DFT results

reaction Ru(acac)3* + O* → Ru(acac)2* + CH3C(O)2CHC(CH3)O* on Ru(10-15) precovered with 5.9 O per nm², 1.69 nm² cell, acac: acetylacetonate
functional: optB88-vdW//rev-vdW-DF2
remark: the same calculation in rev-vdW-DF2 missed its lab check on clean surfaces' barriers; the layer rearranges into a higher form than its reference, and a lower one may exist; the search may have missed a lower arrangement of the layer; the barrier may be too low, as DFT didn't follow the whole path; DFT didn't follow the whole path
activation barrier from the separately adsorbed reactants: 1.90 eV

O* + NH3* → OH* + NH2* on Al-terminated Ni2Al3(10-11)
functional: RPBE//rev-vdW-DF2
activation barrier from the separately adsorbed reactants: 0.37 eV

reaction of adsorbed Ir(CH2CHCH2)3 with adsorbed O to give adsorbed Ir(CH2CHCH2)2 and adsorbed CH2CH(CH2)O on Ir(111) pre-covered with 5.0 O atoms per nm², 1.61 nm² cell
functional: RPBE//rev-vdW-DF2
remark: a lower path may have been missed; only an estimate, as no saddle converged
activation barrier from the separately adsorbed reactants: 2.00 eV

elementary step MoCl5* + SiH3* → MoCl4* + SiH3Cl* on Si-terminated Mo5Si3(110)
functional: rev-vdW-DF2
remark: this method missed its lab check; a much lower path may exist; only an estimate, as no saddle converged; further bonds break past the saddle
activation barrier from the separately adsorbed reactants: 2.46 eV

elementary step Al(C2H5)3Cl* + NiCl* → Al(C2H5)2Cl* + Ni(C2H5)Cl* on Al-terminated NiAl(100)
functional: RPBE//rev-vdW-DF2
remark: the saddle is only one stage's, and another may be higher; DFT didn't follow the whole path
activation barrier from the separately adsorbed reactants: 0.76 eV

surface reaction Al(C2H5)3Cl(ads) + RuCl(CO)3(ads) → Al(C2H5)2Cl(ads) + Ru(C2H5)Cl(CO)3(ads) on Al/Ru-terminated RuAl(110)
functional: rev-vdW-DF2
remark: this method missed its lab check; a bond is so stretched that an adsorbate may be little more than its pieces; a lower path, on which other bonds change too, may exist; the barrier may be far too high, as the path may not begin at the reactant's lowest pose; only an estimate, as no saddle converged
activation barrier from the separately adsorbed reactants: 2.06 eV

reaction H2O* + O* → 2 OH* on Rh(111) precovered with 11.9 O per nm², 1.01 nm² cell
functional: rev-vdW-DF2
remark: this method missed its lab check on clean surfaces' barriers; the layer rearranges into a higher form than its reference, and a lower one may exist; the top lies below the separated reactants or products
activation barrier from the separately adsorbed reactants: 0.67 eV
reverse activation barrier from the separately adsorbed products: -0.06 eV
energy of the transition state less that on the clean surface, both relative to the gas: 1.47 eV

reaction H2O* + O* → 2 OH* on Al-terminated D023-ZrAl3(110)
functional: optB88-vdW//rev-vdW-DF2
remark: the same calculation in rev-vdW-DF2 missed its lab check; the barrier may be too low, as DFT didn't follow the whole path
activation barrier from the separately adsorbed reactants: 0.19 eV

reaction of adsorbed H2O with adsorbed I to give adsorbed HI and adsorbed OH on Mo(321) pre-covered with 6.3 I atoms per nm², 1.11 nm² cell
functional: rev-vdW-DF2
remark: this method missed its lab check on clean surfaces' barriers
activation barrier from the separately adsorbed reactants: 1.45 eV
energy of the transition state less that on the clean surface, both relative to the gas: 1.73 eV

Ti(CH3)Cl3* + Al* → Ti(CH3)Cl2* + AlCl* on Al-terminated Al3Ti(110) with an Al precoverage of 17.1 per nm², 1.4 nm² cell
functional: RPBE//rev-vdW-DF2
remark: the surface itself rearranges; the layer rearranges into a higher form than its reference, and a lower one may exist; the program warned about an electronic state; the barrier may be too low, as DFT didn't follow the whole path; DFT didn't follow the whole path; the top lies below the separated reactants or products
activation barrier from the separately adsorbed reactants: -0.11 eV

reaction Hf(CH3O)(MeCp)2N* + H* → Hf(MeCp)2N* + CH3OH* on Hf/N-terminated HfN(100)
functional: RPBE//rev-vdW-DF2
remark: a much lower path may exist
activation barrier from the separately adsorbed reactants: 3.21 eV

reaction Pt(CH3)3(Cp)* + H* → Pt(CH3)2(Cp)* + CH4* on Si-terminated PtSi(011) (axes b < a < c) precovered with 2.5 H per nm², 1.58 nm² cell
functional: optB88-vdW//rev-vdW-DF2
remark: the same calculation in rev-vdW-DF2 missed its lab check on clean surfaces' barriers
activation barrier from the separately adsorbed reactants: 0.98 eV
energy of the transition state less that on the clean surface, both relative to the gas: 0.03 eV

the reaction RuF5* + Si* → RuF4* + SiF* on Ru/Si-terminated CsCl-type RuSi(110) precovered with 14.4 Si per nm², 0.97 nm² cell
functional: rev-vdW-DF2
remark: this method missed its lab check on clean surfaces' barriers; an adsorbed state may be short-lived; it may split as it lands; the surface itself rearranges; the barrier may be far too high, as the path may not begin at the reactant's lowest pose; the path may rise further; only an estimate, as no saddle converged
activation barrier from the separately adsorbed reactants: 1.40 eV

reaction Hf(CH3)2Cp2* + H* → Hf(CH3)2(Cp)* + CpH* on Si-terminated HfSi(210) (axes b < c < a)
functional: r²SCAN+rVV10//rev-vdW-DF2
remark: the same calculation in rev-vdW-DF2 missed its lab check; only an estimate, as no saddle converged
activation barrier from the separately adsorbed reactants: 1.01 eV

step in which adsorbed CH3C(CH2)(CH3)NH2 and adsorbed O react to give adsorbed CH3C(CH)(CH3)NH2 and adsorbed OH on W(110)
functional: optB88-vdW//rev-vdW-DF2
remark: the same calculation in rev-vdW-DF2 missed its lab check
activation barrier from the separately adsorbed reactants: 1.38 eV

reaction TiBr4* + H* → TiBr3* + HBr* on Al-terminated γ-TiAl(110) precovered with 8.8 H per nm², 1.37 nm² cell
functional: r²SCAN+rVV10//rev-vdW-DF2
remark: the same calculation in rev-vdW-DF2 missed its lab check on clean surfaces' barriers; the energy of spin polarization is rev-vdW-DF2's; the layer rearranges into a higher form than its reference, and a lower one may exist; the path's real top is probably higher; only an estimate, as no saddle converged; the slab's lower magnetic state isn't used
activation barrier from the separately adsorbed reactants: 2.81 eV

the reaction acac* + N2H4* → Hacac* + NH2NH* on Pt(111), Hacac: acetylacetone (enol), acac: acetylacetonate
functional: r²SCAN+rVV10//rev-vdW-DF2
remark: the same calculation in rev-vdW-DF2 missed its lab check; a lower minimum lies just before the saddle
activation barrier from the separately adsorbed reactants: 0.15 eV

reaction Mo(N(CH3)2)4(NH2)* + H* → Mo(N(CH3)2)3(NH2)* + HN(CH3)2* on Mo/N-terminated β-Mo2N(001)
functional: RPBE//rev-vdW-DF2
activation barrier from the separately adsorbed reactants: 1.03 eV

the reaction CoH* + H* → Co* + H2* on Co/Si-terminated CoSi2(110)
functional: optB88-vdW//rev-vdW-DF2
remark: the same calculation in rev-vdW-DF2 missed its lab check; only an estimate, as no saddle converged
activation barrier from the separately adsorbed reactants: 0.38 eV

elementary reaction TiI4(ads) + SiCl3(ads) → TiI3(ads) + SiCl3I(ads) on the Si-terminated (021) surface of C49-TiSi2 in the a < c < b setting
functional: optB88-vdW//rev-vdW-DF2
remark: the same calculation in rev-vdW-DF2 missed its lab check; the surface itself rearranges; the barrier may be too low, as DFT didn't follow the whole path
activation barrier from the separately adsorbed reactants: 1.50 eV

Al(C2H5)3* + CuCl* → Al(C2H5)3Cl* + Cu* on Al/Cu-terminated η2-CuAl(001) (b < c < a setting)
functional: optB88-vdW//rev-vdW-DF2
remark: the same calculation in rev-vdW-DF2 missed its lab check; only an estimate, as no saddle converged
activation barrier from the separately adsorbed reactants: 0.69 eV

reaction SiH4* + F* → SiH3* + HF* on Si-terminated tetragonal MoSi2(112) precovered with 16.9 F per nm², 1.24 nm² cell
functional: rev-vdW-DF2
remark: this method missed its lab check on clean surfaces' barriers; the surface itself rearranges; the layer has a lower arrangement that the search missed; the layer rearranges into a lower form than its reference; may include a further rebuilding of the surface; the barrier may be too low, as DFT didn't follow the whole path
activation barrier from the separately adsorbed reactants: 2.63 eV

reaction of adsorbed Al(CH3)2 with adsorbed CuCl to form adsorbed Al(CH3)2Cl and an adsorbed copper atom on Al/Cu-terminated θ-CuAl2(101)
functional: RPBE//rev-vdW-DF2
remark: the saddle is only one stage's, and another may be higher; DFT didn't follow the whole path
activation barrier from the separately adsorbed reactants: 0.03 eV

reaction Ni(Me-amd)2* + H* → Ni(Me-amd)* + HMe-amd* on Ni/Si-terminated NiSi(010) (axes b < a < c), HMe-amd: N,N'-dimethylacetamidine, Me-amd: N,N'-dimethylacetamidinate
functional: RPBE//rev-vdW-DF2
remark: the surface itself rearranges; may include a sideways shift of the top layer, which this method favours; only an estimate, as no saddle converged
activation barrier from the separately adsorbed reactants: 0.82 eV